Calculated properties

Task: estimate the DFT (r2SCAN) result for CaPt2GaGe (space group P4/nmm).
Answer: Im ε_inter at ħω = 3 eV 6.5 and Im ε_inter at ħω = 5 eV 6.4

Task: estimate the DFT (r2SCAN) result for orthorhombic LaScNi2Al4 (space group No. 38).
Answer: Im ε_inter at ħω = 3 eV 14 and Im ε_inter at ħω = 5 eV 9.6

Task: estimate the DFT (r2SCAN) result for tetragonal ordered SrAu2Ga1.5Al0.5 (space group No. 115).
Answer: Im ε_inter at ħω = 3 eV 6.2 and Im ε_inter at ħω = 5 eV 5.9

Q: What does DFT (r2SCAN) give for Ni5GeSb (space group P4/mmm)?
A: The Im ε_inter at ħω = 0.5 eV is 46, the Im ε_inter at ħω = 0.75 eV is 69, the Im ε_inter at ħω = 1 eV is 52, the Im ε_inter at ħω = 1.25 eV is 34, the Im ε_inter at ħω = 1.5 eV is 28 and the Im ε_inter at ħω = 2 eV is 18.

Task: estimate the DFT (r2SCAN) result for tetragonal YHfCu2 (space group No. 123).
Answer: Im ε_inter at ħω = 3 eV 8.6 and Im ε_inter at ħω = 5 eV 8.8

Task: estimate the r²SCAN+rVV10 result for hexagonal La2PdSb2 (space group No. 186).
Answer: Im ε_inter at ħω = 3 eV 13 and Im ε_inter at ħω = 5 eV 9.1

Task: estimate the DFT (r2SCAN) result for monoclinic BaCu2Se3 (space group No. 11).
Answer: Im ε_inter at ħω = 0.5 eV 3.8, Im ε_inter at ħω = 0.75 eV 5.6, Im ε_inter at ħω = 1 eV 6.2, Im ε_inter at ħω = 1.25 eV 5.1, Im ε_inter at ħω = 1.5 eV 4.0 and Im ε_inter at ħω = 2 eV 4.7

Q: What does DFT (r2SCAN) give for tetragonal LaRuPdGe2 (space group No. 119)?
A: The Im ε_inter at ħω = 0.5 eV is 37, the Im ε_inter at ħω = 0.75 eV is 28, the Im ε_inter at ħω = 1 eV is 28, the Im ε_inter at ħω = 1.25 eV is 20, the Im ε_inter at ħω = 1.5 eV is 18 and the Im ε_inter at ħω = 2 eV is 16.

Task: estimate the DFT (r2SCAN) result for tetragonal YNi4Sn2 (space group No. 140).
Answer: Im ε_inter at ħω = 0.5 eV 49, Im ε_inter at ħω = 0.75 eV 34, Im ε_inter at ħω = 1 eV 25, Im ε_inter at ħω = 1.25 eV 23, Im ε_inter at ħω = 1.5 eV 21 and Im ε_inter at ħω = 2 eV 14

Q: What does DFT (r2SCAN) give for rhombohedral Sc3MgAu4 (space group No. 166)?
A: The Im ε_inter at ħω = 0.5 eV is 100, the Im ε_inter at ħω = 0.75 eV is 45, the Im ε_inter at ħω = 1 eV is 24, the Im ε_inter at ħω = 1.25 eV is 13, the Im ε_inter at ħω = 1.5 eV is 8.9 and the Im ε_inter at ħω = 2 eV is 6.1.

Task: estimate the r²SCAN+rVV10 result for monoclinic CuPdTe3 (space group No. 11).
Answer: Im ε_inter at ħω = 3 eV 6.6 and Im ε_inter at ħω = 5 eV 6.7

Task: estimate the DFT (r2SCAN) result for hexagonal NaHgIn (space group No. 187).
Answer: Im ε_inter at ħω = 0.5 eV 9.8, Im ε_inter at ħω = 0.75 eV 8.8, Im ε_inter at ħω = 1 eV 7.5, Im ε_inter at ħω = 1.25 eV 15, Im ε_inter at ħω = 1.5 eV 25 and Im ε_inter at ħω = 2 eV 34